Computed values

Task: estimate the HSE06 ΔSCF on r²SCAN geometries result for an In atom (neighbours O at 2.07, 2.09, 2.09, 2.13 and 2.27 Å; nearest metal Zn at 3.03 Å; 2.8 Å from the defect) at interstitial H (charge +1; as a hydroxyl; nearest metals Zn at 2.4 Å, Zn at 2.5 Å, Zn at 2.7 Å, In at 2.8 Å and Zn at 3.0 Å) in indium zinc oxide (amorphous, 1 In per 3 Zn) (remark: not checked against measurements; a learned potential made the glass; without the cell's charged background, about 0.2 eV higher per unit of positive charge).
Answer: core-level In 3d binding-energy shift (relative to its element's mean in the defect-free film) 0.26 eV

Task: estimate the r²SCAN ΔSCF result for an In atom (neighbours O at 2.13, 2.16, 2.18, 2.19, 2.26 and 2.26 Å; nearest metal Zn at 2.86 Å; 2.67 Å from the defect) at interstitial H (charge +1; as a hydroxyl; nearest metals Ga at 2.6 Å, Zn at 2.6 Å, In at 2.7 Å, In at 2.7 Å and In at 2.7 Å) in amorphous 2:3:1 indium-gallium-zinc oxide (remark: not checked against measurements; a learned potential made the glass; the structure isn't a minimum in HSE06; includes a lasting rearrangement of the glass; without the cell's charged background, about 0.2 eV higher per unit of positive charge).
Answer: core-level In 3d binding-energy shift (relative to its element's mean in the defect-free film) 0.03 eV

Task: estimate the LAK ΔSCF on r²SCAN geometries result for an In atom (with a share of the trapped electrons; neighbours O at 2.09, 2.21, 2.30 and 2.38 Å; nearest metal In at 3.06 Å; 1.84 Å from the defect) at an O vacancy with one H 2.8 Å away (charge -1; as H on metal; the missing O was bonded to 4 In; the metals nearest to the vacant site are In at 1.8 Å, In at 2.1 Å, In at 2.1 Å, In at 2.6 Å and In at 3.7 Å) in a-In2O3 (remark: not checked against measurements; a learned potential made the glass; it may ionize in a larger cell; metals trap two of the electrons, and in HSE06 such forms are almost never as stable as charge +1; without the cell's charged background, about 0.2 eV higher per unit of positive charge).
Answer: core-level In 3d binding-energy shift (relative to its element's mean in the defect-free film) -0.36 eV

Task: estimate the HSE06 ΔSCF on r²SCAN geometries result for an In atom (with a share of the trapped electrons; neighbours O at 2.14, 2.18, 2.22 and 2.23 Å; nearest metal Ga at 2.60 Å; 2.26 Å from the defect) at an O vacancy holding one H (charge -1; as H on metal; the missing O was bonded to 3 In and 1 Zn; nearest metals In at 2.0 Å, Zn at 2.2 Å, In at 2.3 Å, In at 2.3 Å and Ga at 3.0 Å) in amorphous 3:1:1 indium-gallium-zinc oxide (remark: not checked against measurements; a learned potential made the glass; it may ionize in a larger cell; metals trap two of the electrons, and in HSE06 such forms are almost never as stable as charge +1; includes a lasting rearrangement of the glass; without the cell's charged background, about 0.2 eV higher per unit of positive charge).
Answer: core-level In 3d binding-energy shift (relative to its element's mean in the defect-free film) -0.76 eV